DFT results

[r2SCAN] ZnInGeN3 (P21): density = 6.44 g/cm³, energy above competing phases = 34 meV/atom, cohesive energy = 3.91 eV/atom
[r2SCAN+rVV10] CuGe2Sb2 (P3m1): density = 6.52 g/cm³, energy above competing phases = 40 meV/atom, cohesive energy = 3.53 eV/atom, states at Fermi level = 0.23 per eV per atom
[r2SCAN] Zr₅TiN₂ (zirconium titanium nitride) (Pmn2₁, orthorhombic): density = 6.38 g/cm³, energy above competing phases = 24 meV/atom, cohesive energy = 6.37 eV/atom, states at Fermi level = 0.50 per eV per atom
[r2SCAN+rVV10] BiS₂ (bismuth sulfide) (C2/m, monoclinic): density = 6.29 g/cm³, energy above competing phases = 11 meV/atom, cohesive energy = 3.27 eV/atom
[r2SCAN] BaSr₂MoSe₆ (barium strontium molybdenum selenide) (P1, triclinic): density = 5.05 g/cm³, energy above competing phases = 67 meV/atom, cohesive energy = 4.24 eV/atom
[r2SCAN] Ba₂GeSiP₄ (Cmc2₁, orthorhombic): density = 3.87 g/cm³, cohesive energy = 4.01 eV/atom
[r2SCAN] intermetallic LiCo₂Rh (Pm, monoclinic): density = 7.94 g/cm³, energy above competing phases = 32 meV/atom, cohesive energy = 4.17 eV/atom, states at Fermi level = 0.66 per eV per atom
[r2SCAN+rVV10] Sc2Ge2Te5 (Cm): density = 5.64 g/cm³, energy above competing phases = 19 meV/atom, cohesive energy = 4.04 eV/atom
[r2SCAN] TiW2B4 (Immm): density = 11.41 g/cm³, cohesive energy = 7.17 eV/atom, states at Fermi level = 0.302 per eV per atom
[r2SCAN] intermetallic Mg₃Nb₁₅Sn₂ (P4̄m2, tetragonal): density = 7.66 g/cm³, energy above competing phases = 156 meV/atom, cohesive energy = 5.34 eV/atom, states at Fermi level = 1.22 per eV per atom
[r2SCAN+rVV10] CuWF₈ (copper tungsten fluoride) (P1̄, triclinic): density = 4.74 g/cm³, energy above competing phases = 49 meV/atom, cohesive energy = 4.50 eV/atom
[r2SCAN] Fe₂Ru₃Si (iron ruthenium silicide) (P3̄m1, trigonal): density = 9.58 g/cm³, energy above competing phases = 5 meV/atom, cohesive energy = 5.78 eV/atom, states at Fermi level = 0.37 per eV per atom
[r2SCAN+U] AlGeTaO₆ (P3̄1c, trigonal): density = 7.15 g/cm³
[r2SCAN] RuAl2Sn4 (P4/mmm): density = 6.76 g/cm³, energy above competing phases = 225 meV/atom, cohesive energy = 3.89 eV/atom, states at Fermi level = 0.38 per eV per atom
[r2SCAN+rVV10] SiSe (P1̄, triclinic): density = 3.75 g/cm³, energy above competing phases = 29 meV/atom, cohesive energy = 4.11 eV/atom
[r2SCAN] BiRhO₃ (bismuth rhodium oxide) (R3c, rhombohedral): density = 9.65 g/cm³, energy above competing phases = 37 meV/atom, cohesive energy = 4.31 eV/atom
[r2SCAN+D4] intermetallic Li₂HgCdBi₂ (P2₁/m, monoclinic): density = 7.75 g/cm³, energy above competing phases = 41 meV/atom, states at Fermi level = 0.04 per eV per atom
[r2SCAN+rVV10] ZrAsF (P2, monoclinic): density = 6.03 g/cm³, energy above competing phases = 93 meV/atom, cohesive energy = 5.62 eV/atom, states at Fermi level = 0.18 per eV per atom
[r2SCAN] BaCu₃NbO₅ (barium copper niobium oxide) (C2/m, monoclinic): density = 5.81 g/cm³, energy above competing phases = 100 meV/atom, cohesive energy = 5.32 eV/atom
[r2SCAN+U] NiScRhO₅ (nickel scandium rhodium oxide) (P1̄, triclinic): density = 5.45 g/cm³, energy above competing phases = 108 meV/atom, states at Fermi level = 0.21 per eV per atom
[r2SCAN] Hf₂Mn₄Al₃C₃ (hafnium manganese aluminum carbide) (Cmcm, orthorhombic): density = 7.69 g/cm³, energy above competing phases = 103 meV/atom, cohesive energy = 5.37 eV/atom, states at Fermi level = 0.36 per eV per atom
[r2SCAN+rVV10] HgNbSe₃ (mercury niobium selenide) (P1, triclinic): density = 7.07 g/cm³, energy above competing phases = 36 meV/atom, cohesive energy = 3.79 eV/atom, states at Fermi level = 0.29 per eV per atom
[r2SCAN+rVV10] Cu₄SnTe₄ (copper tin telluride) (P1̄, triclinic): density = 6.59 g/cm³, energy above competing phases = 39 meV/atom, cohesive energy = 3.43 eV/atom, states at Fermi level = 0.29 per eV per atom
[r2SCAN] Zr2Au3 (Cmcm), no spin: density = 13.33 g/cm³, cohesive energy = 4.91 eV/atom, states at Fermi level = 0.748 per eV per atom